bilayer of α-In2Se3-type Al2Se3 (fourfold side down) on α-In2Se3-type Al2Se3 (fourfold side up) sliding from AcBbA BaAcB to AcBbA CbBaC stacking, stacking written from the bottom layer up, anion sites capitalized | optB86b-vdW (remark: not checked against measurements) | lattice constant (fixed at the lone layer's) 3.761 Å
unmodified (-111) face of monoclinic-phase ZrO2, reaction Zr(OiPr)3* + iPrOH(g) → Zr(OiPr)4* + H* (on O) at a top Zr atom (originally bonded to 6 O), lateral cell area of 1.33 nm² | RPBE//r2SCAN+rVV10 (remark: not checked against measurements; a state may be metastable; crowded by its periodic images; the last uptake includes an O atom's return to its site) | reaction energy of the ligand's uptake -0.72 eV
amorphous InGaZnO_x (In/Ga/Zn molar ratio 1/3/2), Ga atom (neighbours O at 1.78, 1.83, 1.84 and 1.96 Å; nearest metal Ga at 2.79 Å; 3.25 Å from the defect) at an O vacancy (charge +2; the missing O was bonded to 3 Ga; nearest metals Ga at 1.9 Å, Ga at 2.1 Å, Ga at 2.4 Å, Ga at 3.3 Å and Ga at 3.3 Å) | HSE06 on r2SCAN geometries (remark: such values missed their lab check; a learned potential made the glass; includes a lasting rearrangement of the glass) | quadrupole coupling C_Q of ⁷¹Ga 32.0 MHz | field-gradient asymmetry η 0.54
amorphous In-Ga-Zn oxide (In:Ga:Zn = 1:3:6), In atom (neighbours O at 2.11, 2.16, 2.17, 2.17 and 2.30 Å; H at 1.82 Å; nearest metal Zn at 3.16 Å; 1.82 Å from the defect) at interstitial H (charge -1; as H on metal; nearest metals In at 1.8 Å, Zn at 1.9 Å, Zn at 2.5 Å, Zn at 3.0 Å and Zn at 3.0 Å) | LAK ΔSCF on r2SCAN geometries (remark: not checked against measurements; a learned potential made the glass; usually not the lowest form at this charge; without the cell's charged background, about 0.2 eV higher per unit of positive charge) | core-level In 3d binding-energy shift (relative to its element's mean in the defect-free film) -0.69 eV
Al(CH3)* on Ir(100), simulation cell of 1.19 nm² in the surface plane | r2SCAN+rVV10//rev-vdW-DF2 (remark: not checked against measurements; lies above a mixture of thinner and denser layers in rev-vdW-DF2) | mean formation energy per adsorbate (3.4 per nm², against Al(s), CH4(g) and H2(g)) -2.53 eV | mean formation energy per adsorbate (5.0 per nm², against Al(s), CH4(g) and H2(g)) -2.57 eV
CoSi (P213), randomly placed interstitial N atoms, 12.0 per 100 lattice sites, begun with parallel moments | PBEsol (remark: not fully relaxed) | density of states at the Fermi level 0.40 states/(eV atom)
H/Si(001)-(2×1) (fully covered apart from the reacting sites), band of the antisymmetric Si-H stretch of SiH3 bonded to C (mixed with the antisymmetric Si-H stretch of SiH3 bonded to Si; one mode per cell) at the reacting site after the step Si2H6(g) → SiH3* + SiH3* (at the two atoms of one dimer (bare Si and bare C)), lateral cell size 2.4 nm² | rev-vdW-DF2 (remark: not checked against measurements; the product may have lower forms) | infrared intensity (per cell, field normal to the surface) 0.1 km/mol
Cl adatom, Se side, on free-standing monolayer Janus 2H-WSSe | HSE06 (remark: not checked against measurements) | binding energy of the free neutral atom to the sheet (positive if bound) 0.64 eV
antipolar orthorhombic (Pbca) ZrO2 with La on 6.25% of the cation sites and compensating vacancies on 1.56% of the O sites, clamped to the polar phase's (001) plane at +2% biaxial strain, in its own lowest orientation, one quasi-random Zr30La2O63 cell | r2SCAN+rVV10 | mean Bader charge of La 2.14 e | mean Bader charge of Zr 2.68 e | mean Bader charge of O -1.35 e
polar Pca2₁ phase of Hf0.5Zr0.5O2 with 3.12 cat.% Ba and compensating vacancies on 1.56% of O sites, (111) film, +1% biaxial strain, Zr16Hf15BaO63 SQS cell, homogeneous polarization switching with polar and spacer layers interchanged | HSE06 on r2SCAN+rVV10 geometries (remark: the band's highest image may be no saddle; another path to the same state is lower) | calculated band gap (at the transition state) 5.47 eV
a-Ga-Zn-O (cation ratio Ga:Zn = 5:1), O atom (neighbours Ga at 1.84 Å (which has 3 O), Ga at 1.86 Å (4 O), Zn at 1.87 Å (4 O); 2.96 Å from the defect) at an O vacancy (charge 0; the missing O was bonded to 3 Ga; nearest metals Ga at 1.5 Å, Ga at 1.6 Å, Ga at 2.2 Å, Ga at 3.4 Å and Ga at 3.7 Å), 1 eV broadening, energies calibrated against the measured ZnO peak | r2SCAN with half a core hole (remark: not checked against measurements; a learned potential made the glass) | peak cross-section of the O K-edge absorption (1st of 2 peaks) 1.13 Mb | peak cross-section of the O K-edge absorption (2nd of 2 peaks) 0.44 Mb
Rh (Fm-3m), random substitution of rhodium by bromine, 2.9 defects per 100 lattice sites | r2SCAN on PBEsol geometries | density of states at the Fermi level 1.2 states/(eV atom)
reaction of adsorbed Al(CH3)2Cl2 with adsorbed ZrCl3 to adsorbed Zr(CH3)Cl3 and adsorbed Al(CH3)Cl2 on Al-terminated D0₂₃-ZrAl3(110) | harmonic transition-state theory on r2SCAN+rVV10//rev-vdW-DF2 (remark: the same calculation in rev-vdW-DF2 missed its lab check on barriers; the saddle is only one stage's, and another may be higher; DFT didn't follow the whole path) | log10 of the forward rate constant in s⁻¹ (200 °C, per site at unit coverages) 5.3 | log10 of the forward rate constant in s⁻¹ (300 °C, per site at unit coverages) 6.5 | log10 of the forward rate constant in s⁻¹ (400 °C, per site at unit coverages) 7.3 | log10 of the backward rate constant in s⁻¹ (300 °C, per site at unit coverages) -1.5
alpha-quartz SiO2 (P3221), C on Si's site next to interstitial Cu, charge 0, C1 symmetry, local vibrational mode: the 3rd highest of 3, in a phonon gap | r2SCAN | share of the mode's kinetic energy (on the defect's C) 0.32 | share of the mode's kinetic energy (on an O 1.29 Å from the defect's C) 0.26 | share of the mode's kinetic energy (on an O 1.28 Å from the defect's C) 0.26 | share of the mode's kinetic energy (on a nearby Si, the higher in share of 2 such) 0.06 | share of the mode's kinetic energy (on a nearby Si, the lower in share of 2 such) 0.06 | angle of the motion from the c axis (for the defect's C) 89 degrees
one Si atom on free-standing pristine graphene | rev-vdW-DF2 on r2SCAN+rVV10 geometries (remark: r2SCAN+rVV10 missed the one such barrier measured; bonds of the sheet break open; partly strain, at r2SCAN+rVV10's lattice constant) | energy relative to the free atom (at the transition state for passing through) 5.65 eV
monoclinic Ga2O3, substitutional selenium on the oxygen site (SeO), O site, CN = 4 (Ga), d_avg = 2.01 Å, M = 0 μB (q = +4), 1 μB (q = +3), metastable at q = +3 | HISS (remark: it has rearranged away from the named sites; one charge is never the lowest (negative U); an unsure charge correction; such values missed their lab check) | vertical photoionization energy (electron release from charge +3) 4.69 eV
amorphous La2Si2O7, reaction Si-O + H2S → Si-SH + H-O of one molecule with one Si-O bond, at one 1.61 Å bond picked for a low transition state, with the attacked Si bonded to 4 O, and the leaving O to 1 Si and 2 La at angles of 99° and 109° to the bond | r2SCAN on r2SCAN+rVV10 geometries (remark: the same calculation in r2SCAN+rVV10 missed its lab check on reaction energies; a learned potential made the glass; other bonds change too; the search is unsure in glasses with a metal; the attacked bond doesn't fully break) | reaction energy (from the free gas and the empty glass, negative if favourable) 1.18 eV
H-covered InN(0001), reaction Al(CH3)3(g) + H* → Al(CH3)2* + CH4(g) (exchange with a surface group; the molecule's C atom bonds to the surface group's H atom, and the rest of the molecule stays on the surface) at a surface In atom, H on three top atoms in four, 1.30 nm² cell | RPBE//r2SCAN+rVV10 (remark: not checked against measurements; a carrier lies partly on the slab's underside; the product isn't quite the equation's) | reaction energy (from the separated reactants to the adsorbed products, before desorption) -0.71 eV
interstitial O in amorphous In-Zn oxide (In:Zn = 2:1), at a site where it rests at charge 0 as a peroxide ion, with O bonded to In at 2.16 Å, In at 2.36 Å, In at 2.43 Å, In at 2.57 Å, and O bonded to In at 2.20 Å, In at 2.31 Å | r2SCAN (remark: a learned potential made the glass; not checked against measurements, and a related check on crystals missed; a single hole may be bound too weakly; one site in one model; a lower form of another sort isn't counted) | transition level below conduction band (-1/-2) 0.77 eV | transition level above valence band (-1/-2) 0.05 eV
fluorinated anatase TiO2(001), with 4.7 terminal F per nm², recoil ejection of O from the surface, O atom 1.90 Å below the topmost atom, with 3 O-Ti bonds to the surface, 13.44 eV recoil along the outward surface normal, 1.28 nm² cell, 0 K, single trajectory | r2SCAN molecular dynamics | magnetic moment within the O's atomic spheres (at 48.29 fs) 1.26 μB | magnetic moment within the O's atomic spheres (at 65.35 fs) 1.33 μB
B diffusion along the coincidence interface of Mo(001) with TiN(001), commensurate 8:9 interface supercell, rotated 45°, TiN strained -0.7%/-0.7% | RPBE (remark: the same calculation in r2SCAN missed its lab check; an idealized interface) | segregation energy from its most stable site in bulk Mo (negative if bound) -2.63 eV
aqueous conversion of [Sc(C5H7O2)(OH)(H2O)3]⁺ (octahedral, singlet, ligand bound by 2 carbonyl O) to [Sc(C5H7O2)(OH)(H2O)4]⁺ (pentagonal bipyramidal, singlet, ligand bound by 2 carbonyl O), balanced by liquid water; ligand, in any protonation state: acetylacetonate | LC-ωPBE-D3(BJ)/SMD//B3LYP-D4 with no outer waters (remark: not checked against measurements) | standard Gibbs energy change at 25 °C 20.1 kJ/mol
near-interface As vacancy in HfO2/GaAs(110), at 7.1 Å into GaAs off interface 1, the GaAs (110) upper face bordering HfO2, with bonds to 4 Ga | TASK (remark: one site in one model; the same calculation in HSE06 missed its lab check) | effective correlation energy U (charge +2) -0.62 eV | effective correlation energy U (charge +1) 1.32 eV | effective correlation energy U (charge 0) -0.05 eV
H interstitial in an amorphous Sn-Zn mixed oxide (Sn:Zn = 1:1 by moles of metal), average over samples | HSE06 (remark: a learned potential made the glass; not checked against measurements; the RPA puts such levels lower in energy) | transition level below conduction band (+1/-1, between each charge's most stable site, counting only the hydride at -1) -1.06 eV
near-interfacial (V_In + 2 H) defect in the a-Al2O3/bixbyite In2O3(001) heterostructure, 3.7 Å deep in bixbyite-phase In2O3, relative to interface 1 | HSE06 (remark: one site in one model; this method missed its lab check) | transition level above valence band of bixbyite In2O3 (+2/0) 0.98 eV | transition level above valence band of bixbyite In2O3 (+2/-1) 0.99 eV | transition level above valence band of bixbyite In2O3 (0/-1) 1.00 eV
aqueous oxidation of the Si-Si bond of SiH(NH2)2-SiH3 (a cluster model of silicon-rich nitride) by H2O2, explicit solvation by 3 extra H2O, etchant conc. 1 M, nonconcerted oxidation, alternate mechanism to the lowest found | ωB97M-V/C-PCM//B3LYP-D4 (remark: this method missed its lab check) | Gibbs energy barrier at 25 °C (largest rise from the reactants or any minimum reached first) 76.0 kJ/mol
Al (Fm-3m), P trapped at a vacancy, vacancies in equilibrium, under 1 bar each of PH3 and H2, if no compound forms | PBEsol on rescaled r2SCAN geometries (remark: not checked against measurements; beyond the dilute limit, so only a formal value) | log10 of the solubility in P atoms per host atom (100 °C) -1.1 | log10 of the solubility in P atoms per host atom (400 °C) 0.6 | log10 of the solubility in P atoms per host atom (800 °C) 1.5
Zn/W-codoped Hf0.5Zr0.5O2 in the antipolar Pbca phase, 3.12 cation% Zn and 3.12 cation% W, fully relaxed Hf15Zr15ZnWO64 supercell, one special quasi-random structure | HSE06 on r2SCAN+rVV10 geometries (remark: not checked against measurements) | calculated band gap (counting any defect levels) 3.82 eV
surface reaction CH3OH_ads → CH2OH_ads + H_ads on Mo(110) with 1.7 × 10¹⁴ cm⁻² of preadsorbed C6H6, simulation cell of 1.75 nm² in the surface plane | harmonic transition-state theory on optB88-vdW//rev-vdW-DF2 (remark: the same calculation in rev-vdW-DF2 missed its lab check on clean surfaces' barriers; any barrier to entering the layer is left out) | log10 of the reaction probability per collision from the gas (300 °C, if the layer doesn't block it) -2.8
zinc-blende ZnS(110), with one H2S for each top Zn, a third of them split into SH and H, band of the Zn-S stretch of SH bonded to Zn (one mode per cell) at the reacting site before the step S-H* + MoO2Cl2 → S-MoO2Cl* + HCl, 1.2 nm² cell | rev-vdW-DF2 (remark: not checked against measurements; less sure, as it couples to atoms that were held) | infrared intensity (per cell, field normal to the surface) 3.5 km/mol
amorphous In-Ga-Zn oxide (In:Ga:Zn = 1:4:1), In atom (bonded to 5 O; to 6 O without the defect; 2.39 Å from the defect) at an O vacancy holding one H (charge +1; as H on metal; the missing O was bonded to 1 In, 2 Ga and 1 Zn; nearest metals Ga at 1.8 Å, Zn at 2.1 Å, Ga at 2.3 Å, In at 2.4 Å and Ga at 3.5 Å) | r2SCAN (remark: such values missed their lab check, which had only other elements; a learned potential made the glass) | quadrupole coupling C_Q of ¹¹⁵In 99 MHz | field-gradient asymmetry η 0.72
monoclinic ZrO2 (P2_1/c), substitutional carbon on the oxygen site complexed with substitutional nitrogen on the oxygen site (CO–NO), charge +2, spin 1/2, on the O site with 3 Zr at a mean 2.09 Å and the O site with 3 Zr at a mean 2.09 Å, about C1 symmetry, nucleus: Zr with 6 O at 2.04 to 2.29 Å and 1 C at 2.41 Å, 2.41 Å from the atom with the most spin | HSE06 (remark: not checked against measurements) | quadrupole coupling eQVzz/h of ⁹¹Zr -32.3 MHz | field-gradient asymmetry η 0.61